rev-vdW-DF2 gives the (11-20) surface of Al5PAs4 [R3m] (4.0 Å film) (remark: doubtful: it includes the strain energy of another functional's geometry) a specific surface energy of 0.76 J m-2.